Compound & Space group & Case & Method & Remark & Result \\
\hline
Al$_{2}$Cu$_{2}$PtRu & Fmm2, orthorhombic & on the lattice of RuCoCu2Al2 & HSEsol & - & computed E$_{g}$ 0.00 eV \\
ZrCdSi$_{2}$O$_{7}$ & C2, monoclinic & -4.5% uniaxial strain along [100] & r2SCAN & - & V/N 12.2 A^3/atom \\
Ni$_{4}$Zr$_{3}$Ge$_{2}$Si$_{2}$ & Immm, orthorhombic & +3% biaxial strain in the (010) plane & PET-OMat-S (machine-learned potential) & - & V/N 15.3 A^3/atom \\
TaLuS$_{4}$ & P2/m, monoclinic & on the lattice of ScTaS4 & rVV10 & - & bulk modulus B 48 GPa \\
PtSrS$_{2}$O & Cmcm, orthorhombic & - & PET-OMat-S (machine-learned potential) & - & wavenumber of the lowest-lying optical phonon at the Brillouin zone centre (negative if imaginary) -120.2 cm^-1 \\
TaNaI6 & #12 & +1% biaxial strain in the (010) plane & rev-vdW-DF2 & - & strain energy 0.644 meV/atom; average of the two in-plane principal stresses (tension taken as positive) 0.288 GPa \\
KYNiCl6 & P312 & - & PET-OMat-S (machine-learned potential) & without LO-TO splitting & ω$_{max}$(Γ) 262 cm^-1 \\
SiH$_{8}$ & I$\bar{4}$m2, tetragonal & - & HSE06+D3 & - & a 5.363 Å; unit-cell parameter c 7.445 Å; D$_{calc}$ 0.561 g/cm3; average nearest-neighbor distance 1.155 Å; min. Si–1NN distance 1.482 Å; distance from silicon to the furthest atom in its first coordination sphere 1.482 Å \\